Computed values

compound & symmetry & method & enthalpy of formation [eV/atom] \\
\hline
Sr$_2$Mg$_2$Zn$_3$ & C2/m, No. 12 & r²SCAN & -0.11 \\
NaRhP2O7 & P21 & r²SCAN & -2.05 \\
AuSiF6 & P-1 & r²SCAN & -2.45 \\
Cs$_2$CdCl$_3$F & Immm, No. 71 & r2SCAN+rVV10 & -2.20 \\
Sc2CuIn & Fm-3m & r²SCAN & -0.37 \\
Ca2PdGa12 & P4/mmm & r²SCAN & -0.38 \\
BaMgAu$_4$Ga$_2$ & R-3m, No. 166 & r²SCAN & -0.49 \\
CoPt$_6$Zn$_5$ & Immm, No. 71 & r²SCAN & -0.54 \\
Y$_3$PtAg$_2$In$_3$ & P-62m, No. 189 & r²SCAN & -0.70 \\
Sc3CO2 & Immm & r²SCAN & -2.56 \\
TaNb12Pd3 & Pmmm & r²SCAN & -0.13 \\
Ti$_2$TaGaC$_2$ & P6$_3$/mmc, No. 194 & r²SCAN & -0.88 \\